Simulation summary

We ran r²SCAN+rVV10 on Ba6AsTe2Cl3 (C2/m) and found that its ħω_p is 2.90 eV, its Fermi-surface rms average of v_F is 5.66 ×10⁵ m/s, its λ × ρ_0 is 34.0 ×10⁻¹⁶ Ω m², its minimum plasma energy ħω_p is 2.80 eV, its max. plasma freq. is 2.95 eV and its ρλ product along the best axis is 32.3 ×10⁻¹⁶ Ω m². When ScNi4Cu2 intermetallic (I4/mmm) is calculated with r²SCAN, the ħω_p is 3.25 eV, the Fermi-surface rms average of v_F is 2.94 ×10⁵ m/s, the λ × ρ_0 is 14.8 ×10⁻¹⁶ Ω m², the minimum plasma energy ħω_p is 3.06 eV, the max. plasma freq. is 3.62 eV and the ρλ product along the best axis is 12.0 ×10⁻¹⁶ Ω m². When the strontium platinum silicide SrPt5Si2 (Immm) is calculated with r²SCAN, the ħω_p is 4.16 eV, the Fermi-surface rms average of v_F is 6.07 ×10⁵ m/s, the λ × ρ_0 is 18.2 ×10⁻¹⁶ Ω m², the minimum plasma energy ħω_p is 3.10 eV, the max. plasma freq. is 5.51 eV and the ρλ product along the best axis is 10.5 ×10⁻¹⁶ Ω m². We ran r²SCAN on Ti3PtGa2 intermetallic (P4/mmm) and found that its ħω_p is 3.66 eV, its Fermi-surface rms average of v_F is 4.16 ×10⁵ m/s, its λ × ρ_0 is 16.1 ×10⁻¹⁶ Ω m², its minimum plasma energy ħω_p is 2.33 eV, its max. plasma freq. is 4.16 eV and its ρλ product along the best axis is 12.9 ×10⁻¹⁶ Ω m². When ZrAu3 intermetallic (Pmmn) is calculated with r²SCAN, the ħω_p is 4.35 eV, the Fermi-surface rms average of v_F is 5.25 ×10⁵ m/s, the λ × ρ_0 is 14.2 ×10⁻¹⁶ Ω m², the minimum plasma energy ħω_p is 3.61 eV, the max. plasma freq. is 5.27 eV and the ρλ product along the best axis is 9.65 ×10⁻¹⁶ Ω m². We ran r²SCAN on Ca2Ni4AsP3 (P-4m2) and found that its ħω_p is 3.91 eV, its Fermi-surface rms average of v_F is 3.90 ×10⁵ m/s, its λ × ρ_0 is 14.3 ×10⁻¹⁶ Ω m², its minimum plasma energy ħω_p is 3.44 eV, its max. plasma freq. is 4.13 eV and its ρλ product along the best axis is 12.5 ×10⁻¹⁶ Ω m². When thorium monophosphide (Fm-3m) is calculated with r²SCAN, the ħω_p is 5.68 eV, the Fermi-surface rms average of v_F is 6.97 ×10⁵ m/s and the λ × ρ_0 is 11.4 ×10⁻¹⁶ Ω m². When the nickel niobium sulfide NiNb3S6 (P6322) is calculated with r²SCAN, the ħω_p is 1.74 eV, the Fermi-surface rms average of v_F is 2.30 ×10⁵ m/s, the λ × ρ_0 is 39.4 ×10⁻¹⁶ Ω m², the minimum plasma energy ħω_p is 0.59 eV, the max. plasma freq. is 2.09 eV and the ρλ product along the best axis is 27.6 ×10⁻¹⁶ Ω m². When Ba2PdPt3Zn4 (P-4m2) is calculated with r²SCAN, the ħω_p is 3.32 eV, the Fermi-surface rms average of v_F is 5.86 ×10⁵ m/s, the λ × ρ_0 is 28.9 ×10⁻¹⁶ Ω m², the minimum plasma energy ħω_p is 2.26 eV, the max. plasma freq. is 3.74 eV and the ρλ product along the best axis is 23.5 ×10⁻¹⁶ Ω m². We ran r²SCAN on the copper antimonide Cu5Sb (Cmmm) and found that its ħω_p is 7.28 eV, its Fermi-surface rms average of v_F is 9.63 ×10⁵ m/s, its λ × ρ_0 is 9.24 ×10⁻¹⁶ Ω m², its minimum plasma energy ħω_p is 6.91 eV, its max. plasma freq. is 7.54 eV and its ρλ product along the best axis is 8.86 ×10⁻¹⁶ Ω m². When YTiCo11 intermetallic (Imm2) is calculated with r²SCAN, the ħω_p is 3.04 eV, the Fermi-surface rms average of v_F is 2.50 ×10⁵ m/s, the λ × ρ_0 is 16.5 ×10⁻¹⁶ Ω m², the minimum plasma energy ħω_p is 2.95 eV, the max. plasma freq. is 3.11 eV and the ρλ product along the best axis is 15.4 ×10⁻¹⁶ Ω m². We ran r²SCAN on Cr3NiRh4 intermetallic (I4/mmm) and found that its ħω_p is 3.89 eV, its Fermi-surface rms average of v_F is 2.63 ×10⁵ m/s, its λ × ρ_0 is 9.49 ×10⁻¹⁶ Ω m², its minimum plasma energy ħω_p is 2.25 eV, its max. plasma freq. is 4.49 eV and its ρλ product along the best axis is 7.19 ×10⁻¹⁶ Ω m². When HfCu (P4/nmm) is calculated with r²SCAN, the ħω_p is 4.87 eV, the Fermi-surface rms average of v_F is 5.23 ×10⁵ m/s, the λ × ρ_0 is 11.4 ×10⁻¹⁶ Ω m², the minimum plasma energy ħω_p is 3.77 eV, the max. plasma freq. is 5.34 eV and the ρλ product along the best axis is 9.56 ×10⁻¹⁶ Ω m². When the strontium ruthenium germanide SrRu2Ge3 (Cmcm) is calculated with r²SCAN, the ħω_p is 3.72 eV, the Fermi-surface rms average of v_F is 4.79 ×10⁵ m/s, the λ × ρ_0 is 18.0 ×10⁻¹⁶ Ω m², the minimum plasma energy ħω_p is 3.55 eV, the max. plasma freq. is 3.86 eV and the ρλ product along the best axis is 16.2 ×10⁻¹⁶ Ω m². We ran r²SCAN on Ag3O2(SeO4) (Cmc21) and found that its ħω_p is 1.13 eV, its Fermi-surface rms average of v_F is 2.19 ×10⁵ m/s, its λ × ρ_0 is 91.0 ×10⁻¹⁶ Ω m², its minimum plasma energy ħω_p is 0.54 eV, its max. plasma freq. is 1.79 eV and its ρλ product along the best axis is 38.4 ×10⁻¹⁶ Ω m². We ran r²SCAN on Au4AlSn intermetallic (C2/m) and found that its ħω_p is 6.54 eV, its Fermi-surface rms average of v_F is 10.6 ×10⁵ m/s, its λ × ρ_0 is 12.8 ×10⁻¹⁶ Ω m², its minimum plasma energy ħω_p is 5.90 eV, its max. plasma freq. is 7.09 eV and its ρλ product along the best axis is 11.1 ×10⁻¹⁶ Ω m². We ran r²SCAN on Ba3Sr3Ag2In intermetallic (P-62m) and found that its ħω_p is 1.71 eV, its Fermi-surface rms average of v_F is 2.20 ×10⁵ m/s, its λ × ρ_0 is 40.1 ×10⁻¹⁶ Ω m², its minimum plasma energy ħω_p is 1.67 eV, its max. plasma freq. is 1.79 eV and its ρλ product along the best axis is 37.2 ×10⁻¹⁶ Ω m². When La2RuCu3Ga4 intermetallic (P-4m2) is calculated with r²SCAN, the ħω_p is 3.75 eV, the Fermi-surface rms average of v_F is 4.47 ×10⁵ m/s, the λ × ρ_0 is 16.8 ×10⁻¹⁶ Ω m², the minimum plasma energy ħω_p is 2.35 eV, the max. plasma freq. is 4.29 eV and the ρλ product along the best axis is 13.3 ×10⁻¹⁶ Ω m². When the yttrium palladium platinum silicide Y2PdPt4Si3 (P-4m2) is calculated with r²SCAN, the ħω_p is 4.35 eV, the Fermi-surface rms average of v_F is 5.09 ×10⁵ m/s, the λ × ρ_0 is 13.8 ×10⁻¹⁶ Ω m², the minimum plasma energy ħω_p is 2.63 eV, the max. plasma freq. is 5.00 eV and the ρλ product along the best axis is 10.3 ×10⁻¹⁶ Ω m². When HfCoCu intermetallic (Cmcm) is calculated with r²SCAN, the ħω_p is 4.07 eV, the Fermi-surface rms average of v_F is 3.41 ×10⁵ m/s, the λ × ρ_0 is 11.5 ×10⁻¹⁶ Ω m², the minimum plasma energy ħω_p is 3.60 eV, the max. plasma freq. is 4.33 eV and the ρλ product along the best axis is 9.36 ×10⁻¹⁶ Ω m². We ran r²SCAN+rVV10 on AuBi2 (Pa-3) and found that its ħω_p is 4.94 eV, its Fermi-surface rms average of v_F is 7.80 ×10⁵ m/s and its λ × ρ_0 is 16.5 ×10⁻¹⁶ Ω m². We ran r²SCAN on SrPdSn2 (Cmcm) and found that its ħω_p is 4.60 eV, its Fermi-surface rms average of v_F is 7.27 ×10⁵ m/s, its λ × ρ_0 is 17.4 ×10⁻¹⁶ Ω m², its minimum plasma energy ħω_p is 3.56 eV, its max. plasma freq. is 5.28 eV and its ρλ product along the best axis is 13.1 ×10⁻¹⁶ Ω m². When CaZn6Ga2 (P4/mmm) is calculated with r²SCAN, the ħω_p is 6.63 eV, the Fermi-surface rms average of v_F is 10.9 ×10⁵ m/s, the λ × ρ_0 is 12.7 ×10⁻¹⁶ Ω m², the minimum plasma energy ħω_p is 6.41 eV, the max. plasma freq. is 7.07 eV and the ρλ product along the best axis is 11.2 ×10⁻¹⁶ Ω m². We ran r²SCAN on the francium ruthenium oxide Fr3Ru2O8 (R-3m) and found that its ħω_p is 0.42 eV, its Fermi-surface rms average of v_F is 0.45 ×10⁵ m/s, its λ × ρ_0 is 137 ×10⁻¹⁶ Ω m², its minimum plasma energy ħω_p is 0.39 eV, its max. plasma freq. is 0.46 eV and its ρλ product along the best axis is 116 ×10⁻¹⁶ Ω m².